When N on O's site near the interface of amorphous SiO2 on amorphous InGaZnO4 (model 2) (6.4 Å into the amorphous InGaZnO4 from interface 1) is calculated with HISS (remark: one site in one model; shallow levels aren't counted; includes a wider rearrangement of the stack; a more oxidized form may be more stable), the stable charge state q at E_F = E_V (amorphous InGaZnO₄) is 5 e. We ran HISS on an O vacancy with added S near the interface of amorphous Al2O3 on amorphous InGaZnO4 (5.1 Å into the amorphous Al2O3 from interface 1) (remark: one site in one model; shallow levels aren't counted; the passivant doesn't stay bonded at the defect; the defect moves or rebonds away from this site; includes a wider rearrangement of the stack; a more oxidized form may be more stable) and found that its stable charge state q at E_F = E_V (amorphous InGaZnO₄) is 6 e. We ran TASK on near-interfacial O_i defect in an a-HfO₂/a-InGaZnO₄ stack (6.1 Å into the amorphous InGaZnO4 from interface 1, bonded to 1 In + 1 O + 1 Zn at charge 0, bonded to 3 Ga + 1 In at charge -2) (remark: one site in one model; shallow levels aren't counted) and found that its stable charge state q at E_F = E_V (amorphous InGaZnO₄) is 0.00 e and its stable defect charge for the Fermi level at the bottom of the conduction band of amorphous InGaZnO₄ is -2 e.